DFT results

an O vacancy with added NH near the interface of amorphous SiO2 on amorphous InGaZnO4, 0.7 Å into the amorphous InGaZnO4 from interface 2
functional: HSE06
remark: one site in one model; a lower structure may be missing; not checked against measurements
binding energy (positive if bound) relative to a free NH radical (charge +2 before and after): 2.32 eV
binding energy (positive if bound) relative to a free NH radical (Fermi level at the VBM of amorphous InGaZnO4): 2.32 eV
binding energy (positive if bound) relative to a free NH radical (Fermi level at mid-gap of amorphous InGaZnO4): 2.32 eV
binding energy (positive if bound) relative to a free NH radical (Fermi level at the CBM of amorphous InGaZnO4): 4.60 eV